Cs2Pb2ClBr5 [Fmm2], -0.8% biaxial strain in the (010) plane by GGA-PBEsol => first-shell Br bond distance (max.) 2.987 angstrom, ε_⊥ (normal to the (010) plane) 0.380 %
PtBrCl [Cc, #9], +0.5% biaxial strain in the (010) plane by rev-vdW-DF2 => first-shell Br bond distance (max.) 2.438 angstrom, ε_⊥ (normal to the (010) plane) -0.420 %
CuBr2 (copper dibromide) [C2/m, #12], +1.6% biaxial strain in the (001) plane by r2SCAN+D3(BJ) => first-shell Br bond distance (max.) 2.417 angstrom, ε_⊥ (normal to the (001) plane) -1.242 %
HgCdPBr [Pmm2, #25], +1.5% uniaxial strain along [010] by GGA-PBEsol => first-shell Br bond distance (max.) 3.075 angstrom, mean strain normal to the load axis -0.539 %
Pb2AlPd3Br2 [Imm2, #44], at 4.5 GPa by rev-vdW-DF2 => first-shell Br bond distance (max.) 2.854 angstrom, volumetric strain -10.87 %
Nb2Cs2I3Br3 [Amm2, #38], +1% biaxial strain in the (001) plane by DFT-LDA => first-shell Br bond distance (max.) 2.745 angstrom, ε_⊥ (normal to the (001) plane) -0.967 %
ordered AgCl0.8Br0.2 [C2/m, #12], -1.5% biaxial strain in the (001) plane by GGA-PBEsol => first-shell Br bond distance (max.) 2.801 angstrom, ε_⊥ (normal to the (001) plane) 2.313 %
SeBr (selenium(I) bromide) [Aea2, #41], +1.6% biaxial strain in the (010) plane by rev-vdW-DF2 => first-shell Br bond distance (max.) 2.464 angstrom, ε_⊥ (normal to the (010) plane) -0.723 %
Cs2Sn2Cl3Br3 [Pmm2], -2.4% biaxial strain in the (001) plane by r²SCAN => first-shell Br bond distance (max.) 3.086 angstrom, ε_⊥ (normal to the (001) plane) 2.276 %
SrHgPBr [Pmm2], +2% uniaxial strain along [010] by PBE+D3(BJ) => first-shell Br bond distance (max.) 3.167 angstrom, mean strain normal to the load axis 0.030 %
CrBr2 [C2/m], at 3 GPa by rVV10 (remark: not the ground state) => first-shell Br bond distance (max.) 2.539 angstrom, volumetric strain -10.07 %
Cs2Ge2Br3I3 [Pmmm, #47], at 1 GPa by GGA-PBE => first-shell Br bond distance (max.) 2.890 angstrom, volumetric strain -4.375 %